Task: estimate the PBEsol on rescaled r²SCAN geometries result for interstitial C paired with Mn substituting for Cu in Cu (copper) (space group Fm3̄m) (108-site supercell) (remark: not checked against measurements).
Answer: binding energy (of the most stable configuration found, positive if they attract) 0.713 eV